Simulation summary

Within binary-encounter-Bethe (BEB) theory on Hartree-Fock orbitals with an ωB97M-V threshold, gaseous TeBr(NH2) (name: amidobromotellurium) (remark: this method missed its lab check) is found to have a maximum total EI cross section of 11.5 Å².

gaseous SrBr (name: strontium monobromide) was studied in binary-encounter-Bethe (BEB) theory on G0W0 levels//ωB97X-D3(BJ) (remark: this method missed its lab check), where its maximum total EI cross section equals 10.6 Å².

Within binary-encounter-Bethe (BEB) theory on G0W0 levels//ωB97X-D3(BJ), gaseous GaMe(tBu) (name: (tert-butyl)(methyl)gallium) (remark: this method missed its lab check) is found to have a maximum total EI cross section of 19.0 Å².

Within binary-encounter-Bethe (BEB) theory on G0W0 levels//ωB97X-D3(BJ), gaseous GeMe3Cl (name: chlorotrimethylgermane) (remark: this method missed its lab check) is found to have a maximum total EI cross section of 16.7 Å².

gaseous TePh2 (name: diphenyltellurium) was studied in binary-encounter-Bethe (BEB) theory on G0W0 levels//ωB97X-D3(BJ) (remark: this method missed its lab check), where its maximum total EI cross section equals 34.0 Å².

gaseous WPhCl5 (name: pentachloro(phenyl)tungsten) was studied in binary-encounter-Bethe (BEB) theory on G0W0 levels//ωB97X-D3(BJ) (remark: not checked against measurements), where its maximum total EI cross section equals 36.5 Å² and its electron kinetic energy at the ionisation cross-section peak (E_peak) equals 69 eV.

Within binary-encounter-Bethe (BEB) theory on Hartree-Fock orbitals with an ωB97M-V threshold, gaseous SnMe2Cl2 (name: dichlorodimethyltin) (remark: this method missed its lab check) is found to have a maximum total EI cross section of 15.4 Å².

Within binary-encounter-Bethe (BEB) theory on Hartree-Fock orbitals with an ωB97M-V threshold, gaseous CHI3 (name: triiodomethane) (remark: this method missed its lab check) is found to have a maximum total EI cross section of 17.5 Å².

Within binary-encounter-Bethe (BEB) theory on Hartree-Fock orbitals with an ωB97M-V threshold, gaseous SiH2(vinyl) (name: dihydrido(vinyl)silicon) (remark: this method missed its lab check) is found to have a maximum total EI cross section of 9.04 Å².

Within binary-encounter-Bethe (BEB) theory on Hartree-Fock orbitals with an ωB97M-V threshold, gaseous Si(NH2)3 (name: triamidosilicon) (remark: this method missed its lab check) is found to have a maximum total EI cross section of 11.0 Å².

Within binary-encounter-Bethe (BEB) theory on G0W0 levels//ωB97X-D3(BJ), gaseous LiF (name: lithium fluoride) (remark: this method missed its lab check) is found to have a maximum total EI cross section of 3.27 Å².

gaseous CF2Br (name: bromodifluoromethyl radical) was studied in binary-encounter-Bethe (BEB) theory on G0W0 levels//ωB97X-D3(BJ) (remark: this method missed its lab check), where its maximum total EI cross section equals 7.71 Å².

gaseous AsMe2(NEtMe) (name: (ethylmethylamino)dimethylarsine) was studied in binary-encounter-Bethe (BEB) theory on Hartree-Fock orbitals with an ωB97M-V threshold (remark: this method missed its lab check), where its maximum total EI cross section equals 20.3 Å².

gaseous GeMe3(tBu) (name: (tert-butyl)trimethylgermane) was studied in binary-encounter-Bethe (BEB) theory on G0W0 levels//ωB97X-D3(BJ) (remark: this method missed its lab check), where its maximum total EI cross section equals 25.6 Å².

gaseous BCl2(StBu) (name: (tert-butanethiolato)dichloroborane) was studied in binary-encounter-Bethe (BEB) theory on Hartree-Fock orbitals with an ωB97M-V threshold (remark: this method missed its lab check), where its maximum total EI cross section equals 21.1 Å².

gaseous Sb(OMe)3 (name: trimethoxoantimony) was studied in binary-encounter-Bethe (BEB) theory on G0W0 levels//ωB97X-D3(BJ) (remark: this method missed its lab check), where its maximum total EI cross section equals 18.7 Å².

gaseous SiMe3(OiPr) (name: isopropoxytrimethylsilane) was studied in binary-encounter-Bethe (BEB) theory on Hartree-Fock orbitals with an ωB97M-V threshold (remark: this method missed its lab check), where its maximum total EI cross section equals 20.8 Å².

Within binary-encounter-Bethe (BEB) theory on Hartree-Fock orbitals with an ωB97M-V threshold, gaseous SnH2(vinyl) (name: dihydrido(vinyl)tin) (remark: this method missed its lab check) is found to have a maximum total EI cross section of 9.90 Å².

Within binary-encounter-Bethe (BEB) theory on G0W0 levels//ωB97X-D3(BJ), gaseous SiMe2Br2 (name: dibromodimethylsilane) (remark: this method missed its lab check) is found to have a maximum total EI cross section of 18.0 Å².

Within binary-encounter-Bethe (BEB) theory on Hartree-Fock orbitals with an ωB97M-V threshold, gaseous GeF4(NMe3) (name: tetrafluoro(trimethylamine)germanium) (remark: this method missed its lab check) is found to have a maximum total EI cross section of 15.1 Å².

Within binary-encounter-Bethe (BEB) theory on G0W0 levels//ωB97X-D3(BJ), gaseous Rh(MeCp)(C4H6) (name: (butadiene)(methylcyclopentadienyl)rhodium) (remark: not checked against measurements) is found to have a maximum total EI cross section of 33.7 Å² and an electron kinetic energy at the ionisation cross-section peak (E_peak) of 71 eV.

Within binary-encounter-Bethe (BEB) theory on Hartree-Fock orbitals with an ωB97M-V threshold, gaseous ClF2 (name: chlorine difluoride) (remark: this method missed its lab check) is found to have a maximum total EI cross section of 4.70 Å².

Within binary-encounter-Bethe (BEB) theory on G0W0 levels//ωB97X-D3(BJ), gaseous SnMe3(OCH2CF3) (name: trimethyl(2,2,2-trifluoroethoxo)tin) (remark: this method missed its lab check) is found to have a maximum total EI cross section of 22.1 Å².

Within binary-encounter-Bethe (BEB) theory on G0W0 levels//ωB97X-D3(BJ), gaseous ScCl2(OSiMe3) (name: dichloro(trimethylsiloxo)scandium) (remark: not checked against measurements) is found to have a maximum total EI cross section of 24.6 Å² and an electron kinetic energy at the ionisation cross-section peak (E_peak) of 72 eV.

Within binary-encounter-Bethe (BEB) theory on Hartree-Fock orbitals with an ωB97M-V threshold, gaseous InF3(NCMe) (name: (acetonitrile)trifluoroindium) (remark: this method missed its lab check; its ionization threshold is unsure) is found to have a maximum total EI cross section of 11.8 Å².